DFT results

Formula & Space group & Functional & Formation energy from the elements [eV/atom] \\
\hline
pyrochlore bismuth platinate & - & r2SCAN meta-GGA & -1.0 \\
Cr3Al2Ge4 & I4/mmm & r2SCAN meta-GGA & 0.1 \\
cristobalite-type boron orthophosphate & #82 & r2SCAN+rVV10 & -2.5 \\
monoclinic Si₂As₁₁ & #10 & r2SCAN+rVV10 & 0.0 \\